DFT results

[PBEsol] Li₂GaAlGe₂ (R3m) (remark: doubtful: it includes the strain energy of another functional's geometry): ΔE_f = -0.29 eV atom⁻¹
[PBEsol] MoWS4 (P-6m2) (remark: doubtful: it includes the strain energy of another functional's geometry): ΔE_f = -0.95 eV atom⁻¹